Calculated properties

Q: What does r2SCAN+rVV10, for the best-conducting or the mean polarisation give for monoclinic V₅Te₈ (No. 12) (remark: above a zero of ε1 at 0.26 eV that is too damped to count)?
A: The energy of the lowest plasmon for the best-conducting or the mean polarisation is 18.18 eV.

Q: What does r2SCAN+D4 give for Ti3Te2 (I4/mmm)?
A: The bulk modulus is 45 GPa.

Q: What does G₀W₀@r2SCAN (with r2SCAN's spin-orbit coupling added) give for monoclinic HgMg₂Te₃ (No. 9)?
A: The calculated least direct gap by G0W0 with spin-orbit coupling is 2.27 eV and the calculated excess of the least direct gap over the band gap by G0W0 with spin-orbit coupling is 0.00 eV.

Q: What does r2SCAN+rVV10 give for trigonal Ga₂FeS₄ (No. 164)?
A: The free path beyond which half of the heat is carried at 300 K by the Boltzmann equation in r2SCAN is 45.6 nm and the share of the heat-carrying phonons' scattering that is by four-phonon collisions at 300 K by the Boltzmann equation in r2SCAN is 7.0 %.

Q: What does DFT-r2SCAN give for tetragonal CdAg₂GeO₄ (No. 82)?
A: The magnetic moment is 0.00 μB per atom.

Q: What does G₀W₀@r2SCAN give for rhombohedral Al₄Ti₂C₅ (No. 166)?
A: The lifetime of electrons at 2 eV by G0W0 is 7.0 fs, the inelastic mean free path of electrons at 2 eV by G0W0 is 1.2 nm, the inelastic mean free path of electrons at 5 eV by G0W0 is 0.9 nm, the lifetime of holes at 2 eV by G0W0 is 4.0 fs and the inelastic mean free path of holes at 2 eV by G0W0 is 1.7 nm.

Task: estimate the DFT-HSE06 result for triclinic Co(C₆H₆O₂N₄S)₂(NO₃)₂ (No. 2).
Answer: calculated least direct gap 4.33 eV

Q: What does r2SCAN+rVV10 give for NiAs-type MgTe (No. 194)?
A: The magnetic moment is 0.00 μB per atom.

Q: What does the Boltzmann equation for a metal (on r2SCAN's electron-phonon coupling, with PBEsol's spin-orbit correction) give for rhombohedral Ta₂Zr₂C₃ (No. 166) (spin-orbit: if heavy)?
A: The phonon-limited resistivity at 300 K in r2SCAN, with any correction for spin-orbit coupling is 21.69 μΩ cm, the phonon-limited resistivity at 300 K along the best direction is 21.18 μΩ cm, the ratio of the highest to the lowest resistivity by direction is 1.08, the mean free path of electrons at 300 K in r2SCAN, with any correction for spin-orbit coupling is 10.5 nm, the Drude lifetime of the electrons at 300 K in r2SCAN, with any correction for spin-orbit coupling is 16.4 fs and the resistivity at 300 K of a square wire 8 nm wide in r2SCAN, with any correction for spin-orbit coupling is 45.9 μΩ cm.

Q: What does HSE06, with r2SCAN's spin-orbit correction give for orpiment (As₂S₃) (No. 14)?
A: The calculated band gap in the photodiode is 2.72 eV.

Q: What does DFT-r2SCAN give for the (310) surface of MgIn5S8 (F-43m)?
A: The surface energy is 0.37 J/m².

Task: estimate the DFT-r2SCAN result for the (102) facet of tetragonal Al₂Ca₃O₆ (No. 139).
Answer: surface energy 1.28 J/m²